Simulation summary

Within LDA, a bilayer of WSSe (Se-W-S from the bottom) on WSSe (S-W-Se from the bottom) in AbA CbC stacking (sites lettered from the bottom, anions in capitals) (remark: not checked against measurements) is found to have a vacuum-aligned VBM (upper-side vacuum) of -5.960 eV and a CBM vs. vacuum (top surface) of -4.437 eV. Within r2SCAN, an O atom (bonded to 1 Ga and 2 Zn at 1.78 to 1.96 Å) in amorphous In-Ga-Zn-O (In:Ga:Zn = 2:1:2) (defect-free, quenched sample 2) (remark: such values missed their lab check; a learned potential made the glass) is found to have a ¹⁷O quadrupole coupling constant (C_Q) of 5.28 MHz and an asymmetry parameter of the nuclear quadrupole interaction of 0.75. RhCl(PF3)2* dissociation into RhCl(PF3)* and PF3* on Cl-precovered Rh(111) (6.4 Cl/nm²) (1.57 nm² cell) was studied in harmonic transition-state theory on optB88-vdW//rev-vdW-DF2 (remark: the same calculation in rev-vdW-DF2 missed its lab check on clean surfaces' barriers; the saddle has no imaginary mode on a rigid slab; the saddle is mainly another motion than the bond's breaking; may be too fast, as any rise to the separated fragments isn't counted), where its lg(k_fwd/s⁻¹) at 200 °C equals 0.5, its lg(k_fwd/s⁻¹) at 300 °C equals 2.7 and its lg(k_fwd/s⁻¹) at 400 °C equals 4.3. V_Ga–2H near the a-SiO2/a-InGaZnO4 interface (2.6 Å into the amorphous InGaZnO4 from interface 1) was studied in r2SCAN (remark: one site in one model; includes a wider rearrangement of the stack; not checked against measurements), where its EB (bound if positive) relative to 2 separate interstitial H atoms at 6.0 Å in a-InGaZnO4, for EF = E_midgap(a-InGaZnO4) equals 1.96 eV and its BE (positive if bound) vs. 2 separate interstitial H 6.0 Å into a-InGaZnO4, EF set at the a-InGaZnO4 CBM equals 1.96 eV.